First-principles data

* tetragonal BaTiO3, silver dopant on a titanium site (AgTi): HSE06 hybrid DFT (remark: the perfect host is probably unstable at 0 K) nearest-neighbour Ag–O distance, charge state -2 2.13 Å, Ag dopant offset from the lattice site at q = -2 0.12 Å, nearest-neighbour Ag–O distance, charge state -3 2.25 Å, Ag dopant offset from the lattice site at q = -3 0.02 Å